LiCl (lithium chloride), (110) film, about 12 Å thick, with sodium in place of the outermost lithium; DFT-HSE06; ionisation energy 6.02 eV